Simulation summary

| crystal | symmetry | theory | valence-band separation E$_{v1}$ − E$_{v2}$ [eV] |
|---|---|---|---|
| Rb$_2$ThSi$_3$O$_9$ | #176 | r2SCAN | 0.00 |
| HgInAlSe$_4$ | #82 | r2SCAN+rVV10 | 0.00 |
| BaPb2BrF5 | P4/nmm | r2SCAN | 0.00 |
| CaGaF$_5$ | #15 | r2SCAN | 0.00 |
| BaGeP$_2$ | #122 | r2SCAN+rVV10 | 1.26 |
| K$_3$Er$_2$BiTe$_6$ | #12 | r2SCAN+rVV10 | 0.00 |
| Ag5InF8 | I-4 | r2SCAN | 0.40 |
| Sr2ScGaTe5 | Cmc21 | r2SCAN+rVV10 | 0.00 |
| Na4AgCl5 | Immm | r2SCAN | 0.32 |
| KAsSeS | #9 | r2SCAN+rVV10 | 0.10 |
| RhSF | #156 | r2SCAN+rVV10 | 1.86 |
| (C$_2$H$_6$OS)(CH$_2$Cl$_2$) | #2 | r2SCAN+rVV10 | 0.01 |
| CsLiGa$_2$H$_8$ | #148 | r2SCAN | 0.03 |
| LaBi$_3$O$_4$Cl$_4$ | #38 | r2SCAN | 0.05 |
| RbBi(SCN)$_4$ | #18 | r2SCAN | 0.00 |
| C$_{12}$H$_9$BrN$_2$ | #2 | r2SCAN+rVV10 | 0.00 |
| Sn$_3$TeS$_8$ | #166 | r2SCAN+rVV10 | 0.81 |
| Mg(HSeO$_3$)$_2$ | #14 | r2SCAN | 0.00 |
| Na2SrZnAs2 | Pmc21 | r2SCAN | 0.07 |
| RbLiSeF$_6$ | #149 | r2SCAN | 2.23 |
| Cs$_2$PdCl$_6$ | #225 | r2SCAN+rVV10 | 0.00 |
| BiCl$_3$ | #62 | r2SCAN+rVV10 | 0.00 |
| C$_{17}$H$_{19}$ClN$_2$S | #7 | r2SCAN+rVV10 | 0.00 |
| YBiOSe2 | P4/nmm | r2SCAN+rVV10 | 0.00 |
| CaHgGa2Cl8 | R-3 | r2SCAN+rVV10 | 1.86 |
| K$_2$VO$_2$(PO$_4$) | #14 | r2SCAN | 0.00 |
| Tm2Te4SO14 | P-1 | r2SCAN | 0.01 |
| K$_2$CaCr$_2$O$_8$·2H$_2$O | #2 | r2SCAN | 0.00 |
| BaZrF6 | Cmme | r2SCAN | 0.00 |
| CsAgPb$_2$Cl$_6$ | #1 | r2SCAN+rVV10 | 0.29 |
| RbTlSiTe$_2$S | #12 | r2SCAN+rVV10 | 0.00 |
| KBe$_2$B$_2$O$_4$(BO$_3$) | #31 | r2SCAN | 0.00 |